Simulation summary

Formula & Space group & Case & Functional & Remark & Total mass-weighted distortion ΔQ (+2/+1) [amu^½ Å] & Largest atom displacement on changing charge state, +2/+1 [Å] \\
\hline
α-Al2O3 & #167 & Re substitutional on Al (ReAl), net spin 2 μB at charge +2 and 3 μB at charge +1 & HSE06 hybrid DFT & - & 1.06 & 0.11 \\
monoclinic HfO2 & #14 & N substitutional on O adjacent to the O vacancy (NO–VO), on the O site with 3 Hf neighbours at a mean 2.08 Å and the O site with 3 Hf neighbours at a mean 2.08 Å, net spin 1 μB at charge +2 and 0 μB at charge +1, in a metastable form at charge +1 & HISS & one charge is never the lowest (negative U) & 3.17 & 0.14 \\